Calculated properties

When PbSiO4 [I-4] is calculated with HSE06@PBE, the computed smallest valence-to-conduction band gap at the same k-point is 3.946 eV.

When GeSn2N4 [Pm] is calculated with HSE, the computed smallest valence-to-conduction band gap at the same k-point is 1.765 eV.

When GaAl2Sb3 [P3m1] is calculated with GW (G0W0@PBE), the computed smallest valence-to-conduction band gap at the same k-point is 1.008 eV.

We ran HSE06@PBE on ZrGePbO6 [P2] and found that its computed smallest valence-to-conduction band gap at the same k-point is 3.876 eV.

We ran HSE03 on a two-dimensional crystal of PbHgSe2 (under an in-plane biaxial strain of +1.5%) and found that its computed smallest valence-to-conduction band gap at the same k-point is 0.766 eV.

When LaYAl2O6 [P4/mmm] (uniaxial [001] strain of +1.6%) is calculated with r²SCAN, the computed smallest valence-to-conduction band gap at the same k-point is 3.578 eV.

We ran rev-vdW-DF2 on WMoSSe3 [P3m1] (+3% shear strain between [1-100] and [11-20]) and found that its computed smallest valence-to-conduction band gap at the same k-point is 1.431 eV.

When GaAl5As6 [Pmm2] (+2% axial strain along [010] at fixed cross-section) is calculated with GGA-PBEsol, the computed smallest valence-to-conduction band gap at the same k-point is 1.216 eV.

We ran GGA-PBEsol on In2GaAlO6 [R3] (uniaxial [0001] strain of -1%) and found that its computed smallest valence-to-conduction band gap at the same k-point is 2.229 eV.

When Li8TiO6 [P63cm] (keeping the Li8SiO6 lattice) is calculated with GGA-PBEsol, the computed smallest valence-to-conduction band gap at the same k-point is 4.249 eV.

In experiments on TiO2 (anatase, I41/amd) at ambient pressure, the smallest direct gap is 3.5 eV. We ran HSE on TiO2 [Fd-3m] (P = 1.5 GPa) and found that its computed smallest valence-to-conduction band gap at the same k-point is 4.699 eV.

When rorisite (CaFCl) [P4/nmm] is calculated with HSE06@PBE, the computed smallest valence-to-conduction band gap at the same k-point is 7.404 eV.

Experimentally, ZnS (zinc blende, F-43m) has a band gap of 3.68 eV (direct, bulk). When 15R-ZnS [R3m] (R3m configuration 2 prior to optimization) is calculated with GGA-PBEsol, the computed smallest valence-to-conduction band gap at the same k-point is 2.416 eV.

When ordered Na0.5Li0.5S [P63/mmc] is calculated with PBEsol+D3(BJ), the computed smallest valence-to-conduction band gap at the same k-point is 1.359 eV.

When CuGaC2O6 [R-3] is calculated with r²SCAN, the computed smallest valence-to-conduction band gap at the same k-point is 0.964 eV.

We ran HSE06@PBE on LuF3 [P-3m1] (uniaxial [0001] strain of -2.4%) and found that its computed smallest valence-to-conduction band gap at the same k-point is 10.10 eV.

We ran HSE06@PBE on ordered Zn0.5Hg0.5I2 [P-4m2] (uniaxial [100] strain of -1.6%) and found that its computed smallest valence-to-conduction band gap at the same k-point is 2.473 eV.

We ran r²SCAN on AgSbOS [P3m1] and found that its computed smallest valence-to-conduction band gap at the same k-point is 1.735 eV.

When MgSb2TiS6 [R3] is calculated with HSE, the computed smallest valence-to-conduction band gap at the same k-point is 1.479 eV.

Experiment gives unstrained CsBr (CsCl type, Pm-3m) a band gap of 7.3 eV (mostly low-temperature values). When NaCl-type CsBr (under biaxial strain of -4.5% in the (001) plane) is calculated with HSE, the computed smallest valence-to-conduction band gap at the same k-point is 5.547 eV.

We ran GGA-PBE on H4MgO2BrCl [Cm] (keeping the H4MnO2BrCl lattice) and found that its computed smallest valence-to-conduction band gap at the same k-point is 4.353 eV.

We ran HSEsol on Sr2TiSnO6 [Fm-3m] and found that its computed smallest valence-to-conduction band gap at the same k-point is 4.796 eV.

When GaB2As3 [P3m1] (keeping the AlB2As3 lattice) is calculated with HSE, the computed smallest valence-to-conduction band gap at the same k-point is 1.324 eV.

When LiNa2SbI6 [P4/m] (keeping the LiAg2SbI6 lattice) is calculated with GGA-PBE, the computed smallest valence-to-conduction band gap at the same k-point is 0.314 eV.